First-principles data

[r²SCAN+rVV10] a shorted capacitor of polar (Pca21) Hf0.5Zr0.5O2 (001) between Ti-ended TiN(111) electrodes, 8 cation planes thick, ordered alloy, rock-salt TiN strained to fit the film, abrupt single-domain model, polarization counted from cubic fluorite, with 1/2 O added for each outermost cation at its top interface, polarized away from the top interface, at the interface that the polarization points toward (remark: not checked against measurements; the film became distorted at an interface; the film reconstructed here): area-normalised count of contacts from film zirconium to electrode titanium = 13.9 per nm², shortest distance from a film zirconium atom to an electrode titanium atom = 2.87 Å, avg. contact length, film Zr to electrode Ti = 3.37 Å